First-principles data

formula	space group	theory	result	expt.
AgPb2SbSe4	Cmmm	r2SCAN+rVV10	D_calc 7.55 g/cm^3; energy above the convex hull of competing phases 54 meV/atom; atomisation energy per atom 3.27 eV atom⁻¹; electronic density of states at the Fermi level N(EF) 0.03 per eV per atom	-
NaMg2InSe4	R-3m	r2SCAN+rVV10	D_calc 4.20 g/cm^3; energy above the convex hull of competing phases 28 meV/atom; atomisation energy per atom 3.49 eV atom⁻¹	-
γ-germanium(IV) nitride	-	DFT (r2SCAN)	D_calc 6.56 g/cm^3; energy above the convex hull of competing phases 108 meV/atom; atomisation energy per atom 4.46 eV atom⁻¹	density 6.57 g/cm³ (γ, spinel)
Na3BS3	R-3c	DFT-PBE	D_calc 1.83 g/cm^3; energy above the convex hull of competing phases 70 meV/atom; atomisation energy per atom 3.56 eV atom⁻¹	-
CsReBr2Cl2	C2/c	r2SCAN+rVV10	D_calc 4.99 g/cm^3; energy above the convex hull of competing phases 283 meV/atom	-
rhombohedral NiGeO₃	#148	DFT (r2SCAN)	D_calc 6.21 g/cm^3; energy above the convex hull of competing phases 28 meV/atom; atomisation energy per atom 4.98 eV atom⁻¹	-
Sc2V3Ru	R-3m	DFT-PBEsol	D_calc 5.97 g/cm^3; electronic density of states at the Fermi level N(EF) 2.13 per eV per atom	-
tetragonal Pt₂CaO₄	#131	DFT-PBEsol	D_calc 9.04 g/cm^3; electronic density of states at the Fermi level N(EF) 0.78 per eV per atom	-
Hg2ThOF6	Fd-3m	DFT (r2SCAN)	D_calc 8.53 g/cm^3; energy above the convex hull of competing phases 105 meV/atom; atomisation energy per atom 4.19 eV atom⁻¹	-
Zr3Ti3Si2B	P-62m	DFT-PBE	D_calc 5.35 g/cm^3; energy above the convex hull of competing phases 4 meV/atom; atomisation energy per atom 6.23 eV atom⁻¹; electronic density of states at the Fermi level N(EF) 0.69 per eV per atom	-
MgPdCuAu	P4/nmm	DFT (r2SCAN)	D_calc 10.78 g/cm^3; energy above the convex hull of competing phases 45 meV/atom; atomisation energy per atom 3.68 eV atom⁻¹; electronic density of states at the Fermi level N(EF) 0.27 per eV per atom	-
Rb2W3Mo3S6	P-6	DFT (r2SCAN)	D_calc 6.27 g/cm^3; energy above the convex hull of competing phases 25 meV/atom; atomisation energy per atom 5.13 eV atom⁻¹	-